Calculated properties

MgCuAs (Pnma), (410) surface / r2SCAN / r2SCAN molecular adsorption energy of CO$_2$ -0.34 eV
Cs2GeTe3O12 (R-3m), (11-23) surface / r2SCAN / surface energy σ 1.17 J m-2
CuCd$_2$GaTe$_4$ (I$\bar{4}$2m) / r2SCAN+rVV10, without spin-orbit coupling, at 300 K / electron density-of-states effective mass 0.09 m_e / density of states effective mass of holes m$_{dh}$ 1.52 m_e
VAgAl (P4/nmm) / r2SCAN / magnetic moment 0.00 μB/atom